First-principles data

VW4Si3 in I4/mcm, (101) surface, 10.7 Å film by HISS → electronic DOS in a window of about ±0.2 eV centered on the Fermi energy 0.459 states/eV per atom
SrCoNi2 in R-3m, (11-20) surface, 6.0 Å film by PBEsol → electronic DOS in a window of about ±0.2 eV centered on the Fermi energy 1.282 states/eV per atom, spin polarisation in the vicinity of the Fermi level -63.45 %, largest local magnetic moment (spin contribution) 1.747 μB
ytterbium gold antimonide (YbAuSb) in P6₃mc, no. 186 by HSE06 → electronic DOS in a window of about ±0.2 eV centered on the Fermi energy 0.053 states/eV per atom
zirconium titanium selenide (ZrTiSe₄) in C2/m, no. 12, 2D form, 2L by rev-vdW-DF2 → electronic DOS in a window of about ±0.2 eV centered on the Fermi energy 0.182 states/eV per atom
rhodium boride (Rh₂B) in Pnma, no. 62, (010) face, 5.7 Å slab by SG4 → electronic DOS in a window of about ±0.2 eV centered on the Fermi energy 1.127 states/eV per atom
Ta₄Nb₅ intermetallic in P3̄m1, no. 164, (101̄0) face, 4.0 Å slab by r2SCAN → electronic DOS in a window of about ±0.2 eV centered on the Fermi energy 1.540 states/eV per atom
quaternary Heusler MnRhCoSn in F-43m, (110) surface, 8.6 Å film by MS-B86bl → electronic DOS in a window of about ±0.2 eV centered on the Fermi energy 0.466 states/eV per atom, spin polarisation in the vicinity of the Fermi level 23.59 %, largest local magnetic moment (spin contribution) 3.911 μB
TiPdIn intermetallic in P6₃/mmc, no. 194, (101̄0) face, 16.0 Å slab by HSE06 → electronic DOS in a window of about ±0.2 eV centered on the Fermi energy 0.624 states/eV per atom
W₂Al intermetallic in P3̄m1, no. 164, (112̄0) face, 13.3 Å slab by r2SCAN → electronic DOS in a window of about ±0.2 eV centered on the Fermi energy 0.600 states/eV per atom
Hf₅AlPb₂ intermetallic in I4/mcm, no. 140, (101) face, 12.3 Å slab by HSE03 → electronic DOS in a window of about ±0.2 eV centered on the Fermi energy 0.729 states/eV per atom
MgSc₃Pd₂ intermetallic, (110) slab, thickness ~12 Å, Li replacing the outermost Mg atoms by PBEsol → electronic DOS in a window of about ±0.2 eV centered on the Fermi energy 0.926 states/eV per atom
strontium aluminum silicide (Sr₃Al₂Si₂) in Immm, no. 71, (010) face, 4.8 Å slab by HSEsol → electronic DOS in a window of about ±0.2 eV centered on the Fermi energy 0.818 states/eV per atom